Calculated properties

Task: estimate the r2SCAN shifted to the HSE06 gap result for NaWO2(PO4) (P21/c).
Answer: long-wavelength limit of the optical refractive index n∞ 1.81, high-frequency dielectric constant ε∞ 3.27, refractive index at 589 nm 1.84, Δn(λ → ∞) 0.103, Δn at 589 nm 0.110 and Abbe's number 36

Task: estimate the r2SCAN+U+rVV10 shifted to the HSE06 gap result for Cs3TlFe2Cl8 (C2).
Answer: long-wavelength limit of the optical refractive index n∞ 1.73, high-frequency dielectric constant ε∞ 2.98, refractive index at 589 nm 1.76, Δn(λ → ∞) 0.012, Δn at 589 nm 0.013 and Abbe's number 31

Q: What does r2SCAN+rVV10 shifted to the HSE06 gap give for RbKGa2Cl8 (No. 148)?
A: The long-wavelength limit of the optical refractive index n∞ is 1.64, the high-frequency dielectric constant ε∞ is 2.71, the refractive index at 589 nm is 1.67, the Δn(λ → ∞) is 0.004, the Δn at 589 nm is 0.005 and the Abbe's number is 46.

Task: estimate the r2SCAN shifted to the HSE06 gap with spin–orbit coupling result for cesium sodium bismuth chloride (Cs2NaBiCl6) (No. 148).
Answer: long-wavelength limit of the optical refractive index n∞ 1.83, high-frequency dielectric constant ε∞ 3.34, refractive index at 589 nm 1.89, Δn(λ → ∞) 0.002, Δn at 589 nm 0.002 and Abbe's number 18

Q: What does r2SCAN shifted to the HSE06 gap give for KNaC2 (Pnma)?
A: The long-wavelength limit of the optical refractive index n∞ is 1.67, the high-frequency dielectric constant ε∞ is 2.79, the refractive index at 589 nm is 1.70, the Δn(λ → ∞) is 0.217, the Δn at 589 nm is 0.239 and the Abbe's number is 31.

Q: What does r2SCAN shifted to the HSE06 gap give for Cs2KReO4 (No. 82)?
A: The long-wavelength limit of the optical refractive index n∞ is 1.87, the high-frequency dielectric constant ε∞ is 3.51, the refractive index at 589 nm is 1.93, the Δn(λ → ∞) is 0.061, the Δn at 589 nm is 0.056 and the Abbe's number is 19.

Q: What does r2SCAN+U shifted to the HSE06 gap give for RbCrV2O7 (No. 13)?
A: The long-wavelength limit of the optical refractive index n∞ is 2.13, the high-frequency dielectric constant ε∞ is 4.55, the refractive index at 589 nm is 2.21, the Δn(λ → ∞) is 0.182, the Δn at 589 nm is 0.212 and the Abbe's number is 18.

Q: What does r2SCAN shifted to the HSE06 gap give for Li6CaAmO6 (P-31c)?
A: The long-wavelength limit of the optical refractive index n∞ is 1.82, the high-frequency dielectric constant ε∞ is 3.30, the refractive index at 589 nm is 1.87, the Δn(λ → ∞) is 0.052, the Δn at 589 nm is 0.073 and the photon energy at which the direct absorption coefficient reaches 1 μm⁻¹ is 2.59 eV.

Q: What does r2SCAN+U shifted to the HSE06 gap give for magnesium manganite (MgMn2O4) (No. 8)?
A: The long-wavelength limit of the optical refractive index n∞ is 2.18, the high-frequency dielectric constant ε∞ is 4.74, the refractive index at 589 nm is 2.34, the Δn(λ → ∞) is 0.143, the Δn at 589 nm is 0.211 and the photon energy at which the direct absorption coefficient reaches 1 μm⁻¹ is 2.33 eV.

Q: What does r2SCAN+U shifted to the HSE06 gap give for Sr2BiFeO6 (No. 225)?
A: The long-wavelength limit of the optical refractive index n∞ is 2.27, the high-frequency dielectric constant ε∞ is 5.14, the refractive index at 589 nm is 2.47, the photon energy at which the direct absorption coefficient reaches 1 μm⁻¹ is 2.52 eV, the calculated absorption onset relative to the band gap is 1.05 eV and the photon energy at which the direct absorption coefficient reaches 10 μm⁻¹ is 3.10 eV.

Task: estimate the r2SCAN+rVV10 shifted to the HSE06 gap result for Cs2GeS4 (No. 12).
Answer: long-wavelength limit of the optical refractive index n∞ 2.02, high-frequency dielectric constant ε∞ 4.06, refractive index at 589 nm 2.09, Δn(λ → ∞) 0.221, Δn at 589 nm 0.251 and Abbe's number 18

Task: estimate the r2SCAN+U shifted to the HSE06 gap result for V(PO4)(OH) (P-1).
Answer: long-wavelength limit of the optical refractive index n∞ 1.97, high-frequency dielectric constant ε∞ 3.87, refractive index at 589 nm 2.05, Δn(λ → ∞) 0.097, Δn at 589 nm 0.116 and Abbe's number 12